Calculated properties

Task: estimate the r2SCAN+rVV10 result for one H2O molecule on free-standing monolayer h-BN with a divacancy (in its physisorption well) (remark: the molecule can also react with the sheet).
Answer: vertical distance from the center of mass (COM) to the sheet's midplane 2.62 angstrom, in-plane distance from the molecule's centre of mass to the defect centre 0.13 angstrom, angle between the line from the molecule's O to the mean of its H and the normal that points away from the sheet 105 degrees, Bader charge of the molecule -0.01 e, distance between the closest pair of molecule H and sheet N atoms 2.28 angstrom and distance between the closest pair of molecule O and sheet B atoms 3.13 angstrom

Task: estimate the r2SCAN+rVV10 result for one CO molecule on free-standing graphene with a six-atom hole (one ring) whose 6 rim atoms are replaced by O (in its physisorption well).
Answer: vertical distance from the center of mass (COM) to the sheet's midplane 2.16 angstrom, in-plane distance from the molecule's centre of mass to the defect centre 0.23 angstrom, angle between the line from the molecule's O to its C and the normal that points away from the sheet 77 degrees, Bader charge of the molecule 0.00 e, distance between the closest pair of molecule C and sheet O atoms 3.14 angstrom and shortest distance from the molecule's O to the sheet's O 3.28 Å